DFT results

CoCu6Al7 (space group P2/m, monoclinic), +1.5% (001) biaxial strain by r²SCAN => longest distance from Cu to its first shell of neighbours 3.018 Å, strain normal to the (001) plane -1.924 %
CoCuInSb (space group P2/m, monoclinic), uniaxially strained by +1.6% along [010] by r²SCAN => longest distance from Cu to its first shell of neighbours 2.717 Å, mean transverse strain -0.457 %
AgCu (space group P21/m, monoclinic), uniaxially strained by +1.5% along [001] by r²SCAN => longest distance from Cu to its first shell of neighbours 3.114 Å, mean transverse strain -0.525 %
Cu2ZnSnS4 (space group Pmn21) by HSE => longest distance from Cu to its first shell of neighbours 2.347 Å
Pd2Cu13 (space group P-1, triclinic), +1.5% (001) biaxial strain by r²SCAN => longest distance from Cu to its first shell of neighbours 2.760 Å, strain normal to the (001) plane -1.813 %
Ir3Fe3Cu2 (space group Cmmm, orthorhombic) by GGA-PBEsol => longest distance from Cu to its first shell of neighbours 2.646 Å
Co2Ni2Cu3 (space group Imm2, orthorhombic), uniaxially strained by -1% along [001] by r²SCAN => longest distance from Cu to its first shell of neighbours 2.531 Å, mean transverse strain 0.315 %
AgCuAu2Sn2 (space group Immm, orthorhombic), uniaxially strained by -1% along [100] by r²SCAN => longest distance from Cu to its first shell of neighbours 3.060 Å, mean transverse strain 0.384 %
CuNbO3 (space group C2/m), +0.5% uniaxial strain along [001] by r²SCAN => longest distance from Cu to its first shell of neighbours 1.870 Å, mean transverse strain -0.053 %
Ni2AgCu5 (space group C2/m), +1% uniaxial strain along [001] by r²SCAN => longest distance from Cu to its first shell of neighbours 2.672 Å, mean transverse strain -0.322 %
Pt3AgCu4 (space group Pmm2, orthorhombic), uniaxially strained by -1% along [010] by r²SCAN => longest distance from Cu to its first shell of neighbours 2.845 Å, mean transverse strain 0.421 %
Ag3Cu3Pt (space group Cmcm, orthorhombic), -0.5% (100) biaxial strain by r²SCAN => longest distance from Cu to its first shell of neighbours 3.063 Å, strain normal to the (100) plane 0.584 %